fcc Ir Σ5 (210)[001] symmetric tilt grain boundary with Sn segregant, 1.21 solute atoms per nm²; RPBE (remark: the same calculation in r2SCAN missed its lab check); E_seg at the most stable site (reference: most stable site in bulk Ir, negative = bound) -1.03 eV